Simulation summary

the pre-reactive complex for gas-phase ligand exchange between Ta(CH3O)5 and Zn(C2H5)2 to form Ta(C2H5)(CH3O)4 and Zn(C2H5)(CH3O) (singlet spin state) was studied in ωB97M-V//ωB97X-D3(BJ) (remark: not checked against measurements), where its relative enthalpy ΔH at 298 K (isolated reactants taken as zero) equals -51.8 kJ mol⁻¹.
an Al vacancy near the interface of Al0.25Ga0.75N strained in-plane to the GaN(0001) lattice (Al0.25Ga0.75N side of interface 2, which is the N-polar (000-1) face of GaN, 3.5 Å in, 4 N nearest neighbours) was studied in DFT-HSE06 (remark: one site in one model; a metastable level; the defect moves or rebonds away from this site; this method missed its lab check; includes rebonding), where its vertical transition level relative to the valence band maximum of GaN, q = +3 → +2 equals 2.03 eV, its relaxation energy after the vertical transition from charge +3 to +2 equals 1.17 eV, its vertical transition level relative to the valence band maximum of GaN, q = +2 → +3 equals -0.30 eV, its relaxation energy after the vertical transition from charge +2 to +3 equals 1.17 eV and its mass-weighted structural difference between the equilibrium geometries in charge states +3 and +2 equals 13.7 amu^½ Å.
Within HSE06-D3(BJ)//r²SCAN+rVV10 with a CCSD(T) cluster correction, the reaction O-MoCl4* + H2O2 → O-MoCl3(OOH)* + HCl (co-reactant's ligand exchange; following O-H* + MoCl5 → O-MoCl4* + HCl; the grafted Mo is bonded to one O of the surface) on hydroxylated α-cristobalite SiO2(101) with 4.9 single silanols per nm² (1.63 nm² surface cell) (remark: r2SCAN+rVV10 missed its lab check on barriers; a lower path may exist; other bonds change too; the saddle may be that of another motion) is found to have a reverse barrier from the adsorbed products of 0.16 eV and an overall energy barrier including desorption (largest rise from any state to a later one) of 1.13 eV.
Within DFT-r2SCAN, Zn diffusion via vacancies in molybdenum carbide MoC (space group P-6m2, no. 187) (substitutional on the C site, paired with V_C) (remark: this method missed its lab check) is found to have an activation energy of diffusion at a fixed vacancy concentration of 1.81 eV.
A complex of a Ga substitutional on Al and a vacancy on the O sublattice (Ga_Al–V_O) in corundum (Al2O3) (total magnetic moment 1 μB for q = +1 and 0 μB for q = 0) was studied in DD-r²SCAN (remark: one charge is never the lowest (negative U); such values missed their lab check), where its PL FWHM (0 K, electron capture, initial charge +1) equals 0.66 eV and its emission FWHM at 0 K for hole capture in charge state 0 equals 0.66 eV.
A surface Ti atom (bonded to 5 O, and to Cl of the adsorbate; 0.8 Å below the adsorbate-free surface's top heavy atom; one of 3 alike) beside intact adsorbed ZrCl4 on clean anatase TiO2(101) surface (0.86 nm⁻² coverage) was studied in PBEsol ΔSCF on r²SCAN+rVV10 geometries (remark: its lab check passed, but had no case like this; less sure, as electrons probably drifted into a level that the hole pulls down; less sure for a transition metal in a compound), where its Ti 2p3/2 CLS relative to the substrate component equals -0.03 eV.
thermal ALD of copper on Cu(111) with [CuCl]3 as the precursor, followed by CH3CH2I and then H2 (doses: 10 Pa for 2 s then 100 Pa for 10 s then 100 Pa for 10 s, with 5 s purges) was studied in a mean-field microkinetic model on optB88-vdW//rev-vdW-DF2 (worse than guessing on published processes) (remark: this model missed its lab check; growth may be false or begin too cold, as the functionals may put it too far downhill), where its T_low of the atomic layer deposition window, scanned from 50 to 400 °C equals 150 °C and its upper temperature limit of the ALD window (scanned from 50 to 400 °C) equals 400 °C.
Within r²SCAN+rVV10, SiMe3(NHSiMe3) adsorbed on Si0.5Ge0.5(100)-(2×1), with one Cl on each dimer atom (coverage 0.82 per nm², intact) (remark: one random arrangement of the alloy) is found to have an E_def(surface) of 0.00 eV, an adsorbate deformation energy of 0.01 eV, a ΔE_int of the deformed adsorbate and slab of -0.50 eV and an E_ads,nl (nonlocal dispersion part of the adsorption energy) of -0.37 eV.
Within harmonic transition-state theory on optB88-vdW//rev-vdW-DF2, the reaction Mo(CH2CHCH2)Cp(CO)2* → Mo(cyclo[CCHCHCHCH])(CH2CHCH2)(CO)2* + H* on Mo(321) precovered with 10.8 H per nm² (surface cell area 1.67 nm²) (remark: the same calculation in rev-vdW-DF2 missed its lab check on clean surfaces' barriers; the barrier may be too high, as the path starts above the reactants' lowest state; the barrier may be too low, as DFT didn't follow the whole path; may be too fast, as any rise to the separated fragments isn't counted) is found to have a log10(reaction probability per collision from the gas) at 300 °C, site blocking by the layer ignored of 0.0.
Within HSE06 on r²SCAN+rVV10 geometries, antipolar orthorhombic (Pbca) HfO2 with Gd on 6.25% of the cation sites and compensating vacancies on 1.56% of the O sites (clamped to the polar phase's (001) plane at -3% biaxial strain, in its own lowest orientation, one quasi-random Hf30Gd2O63 cell) (remark: not checked against measurements) is found to have an energy relative to the polar orthorhombic Pca2_1 film of -89.1 meV per formula unit.
An In atom (bonded to 5 O; 3.06 Å from the defect) at an O vacancy (charge +2; the missing O was bonded to 4 In; nearest metals In at 2.3 Å, In at 2.5 Å, In at 2.5 Å, In at 3.1 Å and In at 3.6 Å) in amorphous In-Ga-Zn-O (In:Ga:Zn = 10:1:1) was studied in DFT-r2SCAN (remark: not checked against measurements; a learned potential made the glass; without the cell's charged background, about 0.2 eV higher per unit of positive charge; with the core hole its sign may differ), where its In 1s binding energy shift in the initial-state approximation, relative to the In mean in the pristine film equals 0.33 eV and its initial-state In 1s core-level binding energy shift relative to the same atom in the defect-free structure equals 0.45 eV.
Within ωB97M-V with measured sublimation enthalpies and rev-vdW-DF2's formation energy of the solid, TiCl4(g) + 8 SiH3Cl(g) → TiSi2(s) + 6 SiH2Cl2(g) + 6 H2(g) (remark: this method missed its lab check) is found to have a reaction enthalpy at 298 K of -1.85 eV.
Within LAK on r²SCAN geometries, an O atom (bonded to 2 In and 1 Ga at 1.97 to 2.06 Å) in amorphous indium-gallium oxide (1:1 In:Ga) (sample 5, generated by quenching, no defect introduced) (remark: such values missed their lab check; a learned potential made the glass) is found to have a C_Q (e²qQ/h) of ¹⁷O of 3.82 MHz.
An ordered monolayer of the alcohol C10H5F17O (R-OH → RO* + H*, R = 1H,1H,2H,2H-perfluorodecyl, H* on a surface anion) on clean rutile SnO2 (110) surface (packing density 1.86 molecules/nm², 2 per supercell) was studied in BEEF-vdW on rev-vdW-DF2 geometries (remark: not checked against measurements; sensitive to the slab's thickness), where its energy change per molecule on reaction of the gas with the uncoated surface (negative if energy is released) equals -2.24 eV.
Within HISS, interstitial In near the interface of amorphous Al2O3 on amorphous InGa3Zn2O8 (2.8 Å into the amorphous InGa3Zn2O8 from interface 1, bonded to 6 O at charge +3, bonded to 1 Ga + 3 O at charge +1, Fermi level at the VBM of amorphous InGa3Zn2O8, against tetragonal In) (remark: one site in one model; includes a wider rearrangement of the stack; not converged with the cell's size; a hybrid's energy for a metal is a doubtful reference; not checked against measurements) is found to have a defect formation energy in charge state +3 of -8.69 eV.
Within ωB97M-V/SMD//B3LYP-D4, the aqueous cleavage of the Si-N bond of Si(NH2)(OH)2-NH2 (a cluster model of silicon nitride) by HO2⁻ (keeping its O-O bond) (3 further explicit waters, etchant at 1 mol/L, associative path) (remark: this method missed its lab check) is found to have an E_elec(RC) rel. to isolated reactants of -58.8 kJ mol⁻¹, an Eel(TS1, Si-O formation) − Eel(separated reactants) of -24.5 kJ mol⁻¹, a ΔE_elec of the first intermediate (adduct) vs. separated reactants of -60.2 kJ mol⁻¹, a TS2 electronic energy (2 × H transfer, vs. free reactants) of -32.5 kJ mol⁻¹, an electronic energy of the addition intermediate Int2 relative to the separated-reactant asymptote of -72.2 kJ mol⁻¹ and an electronic energy of the third transition state (Si–N bond breaking) with respect to the separated reactants of -57.1 kJ mol⁻¹.
Within r²SCAN + T-matrix and Boltzmann transport, a Cu substitutional on Hf (Cu_Hf) in monoclinic HfO2 (space group P2_1/c, no. 14) (BTE-RTA, T = 300 K, n_def = 1×10²⁰ cm⁻³, defect charge -2, spin moment 1 μB, off-site Cu, scattering by free carriers excluded) (remark: this method missed its lab check on dopants that give free carriers; the defect's scattering is probably a little low; leaves out scattering by the defect's spin or reorientation; the host's anharmonic force constants fit less well than usual) is found to have a frequency up to which the spectral thermal conductivity integrates to 50% of κ_lat of 2.1 THz and a MFP below which phonons contribute 50% of the lattice thermal conductivity of 34 nm.
CH3O* → HCHO* + H* on the N-terminated ε-TaN(10-11) surface was studied in rev-vdW-DF2 (remark: this method missed its lab check), where its forward activation barrier from the adsorbed reactant equals 1.19 eV.
Within DFT-PBEsol, a single magnesium atom on the (111) face of platinum (remark: the same calculation in r2SCAN+rVV10 missed its lab check on barriers) is found to have an activation energy for adatom hopping along the easiest direction of 0.134 eV.
Mo-site Al at the commensurate MoSi2(110)/TaN(0001) heterointerface, with tetragonal MoSi2 and Ta-terminated TaN of WC type (one impurity atom per 0.71 nm², near-coincidence match of 4:9 surface cells, in-plane rotation 0.1°, misfit accommodated by straining TaN 2.8% and 2.5%) was studied in DFT-PBEsol (remark: not checked against measurements; an idealized interface, with no sites tried inside the TaN), where its energy change on moving the solute from a substitutional site in bulk MoSi2 to the most stable segregation site equals -1.97 eV.
(001)-oriented polar orthorhombic Hf0.5Zr0.5O2 (space group Pca2_1) between short-circuited zirconium-terminated ZrB2(0001) electrodes (8 cation layers, ordered cation arrangement, AlB2-type ZrB2 pseudomorphic to the film, single ferroelectric domain, abrupt junctions, P relative to centrosymmetric cubic fluorite) was studied in r²SCAN+rVV10 (remark: the same calculation in HSE06 missed its lab check; the film became distorted at an interface), where its Schottky barrier for electrons ΦBn (P away from the contact) equals 1.02 eV and its n-type SBH (polarization into the interface) equals 0.31 eV.
A complex of a Sc substitutional on Zr and a Ta substitutional on Zr (Sc_Zr–Ta_Zr) in monoclinic ZrO2 (charge -1, spin 1/2, about C1 symmetry, nucleus: Sc with 7 O at 2.07 to 2.36 Å, part of the defect, 3.27 Å from the atom with the most spin) was studied in DD-PBE0 on HSE06 geometries, where its Voronoi spin population of the atom equals 0.001 electrons.
Al(C2H5)Cl adsorbed on Al/Cu-terminated η2-CuAl(001) (axes b < c < a) was studied in rev-vdW-DF2, where its d_min(Al–Cu), adsorbate Al to surface Cu equals 2.54 angstrom, its nearest-neighbor distance from adsorbate Al to surface Al equals 2.71 angstrom, its d_min(Cl–Al), adsorbate Cl to surface Al equals 2.34 angstrom, its Al-C bond length of the adsorbed species equals 1.99 angstrom, its C-H bond length of the adsorbed species equals 1.10 angstrom and its adsorbate C–C bond length equals 1.53 angstrom.
Within a collision-limit estimate on ωB97M(2)//PBE0-D3(BJ), the gas-phase reaction LaCp2(SiH3) → LaCp2 + SiH3 (remark: not checked against measurements) is found to have a log10 k∞ (s⁻¹), upper bound, 200 °C of -9.5, a log10 k∞ (s⁻¹), upper bound, 300 °C of -4.7 and a log10 k∞ (s⁻¹), upper bound, 400 °C of -1.3.